| Formula | Space group | Case | Theory | Remark | Ionization potential (IP) [eV] | experimental value |
|---|---|---|---|---|---|---|
| BaHOCl | Pnma | (010) surface, 11.9 Å film | r2SCAN | - | 5.80 | - |
| ReSTe | P1̄ | free-standing 2D crystal, layer count 3 | TASK | - | 5.01 | - |
| aluminium oxide | P2₁/c | (010) face, 6.0 Å thick | HSE12s | - | 9.00 | - |
| Hf₃PtS₈ | P2/m | free-standing 2D crystal, layer count 2 | HSE06+D3(BJ) | - | 6.80 | - |
| Ca3Al2O6 | I4/mmm | (101) surface, 7.2 Å film | HISS | - | 6.60 | - |
| InGa₂As₂Sb | Imm2 | (100) face, 8.4 Å thick | r2SCAN | - | 4.94 | - |
| FeNb2O6 | C2/m | (001) surface, 11.9 Å film | r2SCAN+rVV10 | - | 3.66 | - |
| ScCuSnS₃ | Cmc2₁ | (110) face, 3.6 Å thick | PBEsol | - | 5.04 | - |
| AlBNP | P3m1 | (11-20) surface, 4.7 Å film | r2SCAN | - | 5.56 | - |
| Mg₂AuGaSe₄ | I4̄2m | (100) face, 11.9 Å thick | LDA | - | 6.00 | - |
| Cu₂HfSe₂Te | C2/m | (110) face, 3.8 Å thick | HSE06 | - | 6.18 | - |
| SiO2 | P21/c | (001) surface, 4.1 Å film | optB86b-vdW | - | 8.44 | SiO2 (amorphous): ionisation energy = 9.4 eV |
| RaMg₂S₃ | Immm | (010) face, 5.2 Å thick | HSE06 | - | 5.95 | - |
| MgZnO₂ | Pmc2₁ | (010) face, 11.2 Å thick | HSE06@PBE | - | 6.56 | - |
| cadmium metastannate | P2₁/m | (010) face, 11.4 Å thick | SCAN | - | 5.98 | - |
| SrMgSn | Pnma | (010) face, 9.7 Å thick | HSE06 | - | 3.21 | - |
| AlB3N4 | R3m | (11-20) surface, 4.0 Å film | HSE12 | - | 6.33 | - |
| SrCa₄O₅ | C2/m | (010) face, 3.4 Å thick | r2SCAN | - | 3.79 | - |
| tellurium dioxide | Ima2 | (100) face, 10.4 Å thick | HSE06 | doubtful: the cells may differ in a second way, such as a distortion that only some of them made, so their differences needn't come from the stated change | 7.53 | - |
| Ba2HgAsSb | P21/m | (010) surface, 9.4 Å film | r2SCAN | - | 3.91 | - |
| SnPt₂S₂Se₄ | C2/m | free-standing 2D crystal, thickness 1 layer | optB86b-vdW | - | 6.04 | - |
| Sr2SiO4 | P21/m | (110) surface, 7.7 Å film | HSE06 | - | 4.67 | - |
| Pb₄Se₃Te | P2₁/m | (100) face, 10.1 Å thick | BLYP | doubtful: the cells may differ in a second way, such as a distortion that only some of them made, so their differences needn't come from the stated change | 4.18 | - |
| NaAlP₂Se₆ | C2 | free-standing 2D crystal, layer count 3 | vdW-DF3-opt2 | - | 6.22 | - |